Simulation summary

Compound & System & Theory & Remark & Result \\
\hline
adsorbed SiH3SiH2 on the Si-terminated tetragonal-phase WSi2(112) slab with a preadsorbed CH3 coverage of 4.8 nm⁻² & A = 1.24 nm² & rev-vdW-DF2 & the layer rearranges into a higher form than its reference, and a lower one may exist & adsorbate net charge from Bader charge analysis -0.38 e; Δφ on adsorption 0.08 eV; highest harmonic vibrational frequency of the adsorbate 2186 cm⁻¹ \\
hexafluoroacetylacetone in its enol form on the clean palladium (111) surface & not dissociated, surface concentration 0.95E14 cm-2 & r2SCAN+rVV10 & - & Q_Bader(adsorbate), net -0.52 e; ΔΦ 0.11 eV \\
SiH3(NiPr2) on anatase TiO2(101) after fluorination to 5.2 terminal and 5.2 bridging F per nm² & not dissociated, surface concentration 0.86E14 cm-2 & r2SCAN+rVV10 & the gap nearly closes, so it's sensitive to the cell and method & Q_Bader(adsorbate), net 0.49 e; vacuum energy level shift on adsorption -1.54 eV; adsorbate magnetic moment, Hirshfeld spin analysis, magnitude 0.44 μ_B \\
SiH3N(CH3)2 adsorbate on the silicon-terminated (10-12) face of NbSi2 already covered by 13.7 additional silicon atoms per square nanometer & A = 1.53 nm² & rev-vdW-DF2 & the surface itself rearranges; the layer has a lower arrangement that the search missed & adsorbate net charge from Bader charge analysis -0.03 e; Δφ on adsorption -1.04 eV; highest harmonic vibrational frequency of the adsorbate 3030 cm⁻¹ \\
Si3H8 adsorbed on Ru/Si-terminated CsCl-type RuSi(110) precovered with 14.4 Si per nm² & 0.97 nm² cell & rev-vdW-DF2 & - & adsorbate net charge from Bader charge analysis -0.05 e; Δφ on adsorption 0.03 eV; highest harmonic vibrational frequency of the adsorbate 2149 cm⁻¹ \\
Ir(acac)(CO)2* on Ir(211) with 4.4 Al per nm² preadsorbed & 1.82 nm² cell, acac: acetylacetonate & rev-vdW-DF2 & an adsorbed state may be short-lived & adsorbate net charge from Bader charge analysis -1.84 e; Δφ on adsorption -0.37 eV; highest harmonic vibrational frequency of the adsorbate 3113 cm⁻¹ \\
HNMe2 adsorbed on GaN(0001), with three F for every four top Ga atoms & not dissociated, surface concentration 0.95E14 cm-2 & r2SCAN+rVV10 & the slab has an unscreened polarization field; a bond of the surface opens & Q_Bader(adsorbate), net 0.25 e; vacuum energy level shift on adsorption -0.65 eV \\
RhCl(CO)* on Si-terminated RhSi(011) (MnP prototype, b < a < c) at a preadsorbed Cl coverage of 3.8 nm⁻² & A = 1.58 nm² & rev-vdW-DF2 & - & adsorbate net charge from Bader charge analysis -0.66 e; Δφ on adsorption 0.08 eV; highest harmonic vibrational frequency of the adsorbate 2016 cm⁻¹ \\
CoH(PF3)4(ads) on (Co,Si)-terminated CoSi(100) with CH3(ads) already present at 5.1 nm⁻² & A = 1.56 nm² & rev-vdW-DF2 & it may split as it lands & adsorbate net charge from Bader charge analysis -0.05 e; Δφ on adsorption 0.04 eV; highest harmonic vibrational frequency of the adsorbate 2001 cm⁻¹ \\
atomic H on mixed-terminated (Al/Ir) IrAl(110) precovered with 2.9 PF3 species per nm² & A = 1.02 nm² & rev-vdW-DF2 & - & adsorbate net charge from Bader charge analysis -0.13 e; Δφ on adsorption 0.02 eV; highest harmonic vibrational frequency of the adsorbate 2027 cm⁻¹ \\
SiH3N(CH3)2 adsorbed on Si-terminated PtSi(011) (axes b < a < c) precovered with 3.8 N(CH3)2 per nm² & A = 1.58 nm² & rev-vdW-DF2 & - & adsorbate net charge from Bader charge analysis -0.03 e; Δφ on adsorption -0.38 eV; highest harmonic vibrational frequency of the adsorbate 3076 cm⁻¹ \\
EtSH adsorbed on InP(100)-(2×2), ending in P dimers with one H each & not dissociated, surface concentration 0.72E14 cm-2 & r2SCAN+rVV10 & - & Q_Bader(adsorbate), net 0.00 e; vacuum energy level shift on adsorption -0.31 eV \\
Sn(NMe2)4 adsorbed on Si(111), with one Cl on each top Si atom & not dissociated, surface concentration 0.87E14 cm-2 & r2SCAN+rVV10 & - & Q_Bader(adsorbate), net 0.05 e; vacuum energy level shift on adsorption -0.41 eV \\
SiHOC(CH3)(CHC(CH3)(O)) adsorbed on Pt(111) & - & rev-vdW-DF2 & - & adsorbate net charge from Bader charge analysis 0.97 e; ΔΦ (after minus before adsorption) at one adsorbate per 1.29 nm² -0.97 eV; highest harmonic vibrational frequency of the adsorbate 3059 cm⁻¹ \\
acetylacetone (enol) adsorbed on chlorinated α-Al2O3(0001), with 5.1 terminal Cl and 5.1 bridging OH per nm² & coverage 0.73 per nm², intact & r2SCAN+rVV10 & - & Q_Bader(adsorbate), net 0.01 e; vacuum energy level shift on adsorption -1.59 eV \\
CF2 on As-S-dimer-terminated GaAs(100) with (2×2) periodicity & not dissociated, surface concentration 0.78E14 cm-2 & r2SCAN+rVV10 & at best metastable, as a reacted form is lower in r2SCAN+rVV10; a bond of the surface opens & Q_Bader(adsorbate), net -0.74 e; vacuum energy level shift on adsorption 0.13 eV \\